First-principles data

compound  space group  method  result
Au₆ScZr₂  C2/m, monoclinic  r²SCAN  reflectance at 450 nm 47 %; reflectance at 550 nm 51 %; reflectance at 633 nm 51 %; reflectance at 650 nm 51 %
V2CoPtH  P4/mmm  r²SCAN  vanadium 3d occupation number per atom 4.0; occupied V 3d band centre relative to EF -2.13 eV; cobalt 3d occupation number per atom 7.8; occupied Co 3d band centre relative to EF -2.37 eV; platinum 5d occupation number per atom 8.8; occupied Pt 5d band centre relative to EF -4.41 eV
Zn17In2  R-3m  r²SCAN  interband imaginary permittivity ε″ at 3 eV 6.6; interband imaginary permittivity ε″ at 5 eV 1.5
Ga₂Mn₂Si  P3̄m1, trigonal  r²SCAN  avg. Im ε_inter for λ from 800 to 2500 nm 23
AsBi₂S₂  C2/m, monoclinic  r²SCAN+rVV10  bulk modulus 38 GPa
AgSn₃Y₂  Fmmm, orthorhombic  r²SCAN  electronic DOS at the Fermi energy 0.37 per eV per atom
CdGeHgO₄  Cmcm, orthorhombic  r²SCAN+SOC  VB spin splitting 0.00 meV; valence-band spin-splitting constant 0.00 eV Å; conduction-electron spin splitting 0.00 meV; spin-splitting strength α in the conduction band 0.00 eV Å
ZrCoNi4  F-43m  r²SCAN  interband imaginary permittivity ε″ at 0.5 eV 95; interband imaginary permittivity ε″ at 0.75 eV 76; interband imaginary permittivity ε″ at 1 eV 66; interband imaginary permittivity ε″ at 1.25 eV 46; interband imaginary permittivity ε″ at 1.5 eV 35; interband imaginary permittivity ε″ at 2 eV 20
AsCaZr  P4/nmm, tetragonal  r²SCAN  electronic DOS at the Fermi energy 0.24 per eV per atom
Ag₂RhSc₈  C2/m, monoclinic  r²SCAN  magnetic moment at the Rh site 0.03 Bohr magnetons
AgF₆GaK  C2, monoclinic  r²SCAN  potassium 3p occupation number per atom 6.0; DOS-weighted average of E − E_VBM over occupied K 3p states -10.36 eV; silver 4d occupation number per atom 9.3; DOS-weighted average of E − E_VBM over occupied Ag 4d states -2.34 eV; gallium 4s occupation number per atom 0.4; DOS-weighted average of E − E_VBM over occupied Ga 4s states -6.14 eV
SrIn2  Imma  r²SCAN  indium 5s occupation number per atom 1.2; occupied In 5s band centre relative to EF -5.99 eV; indium 5p occupation number per atom 2.5; occupied In 5p band centre relative to EF -2.58 eV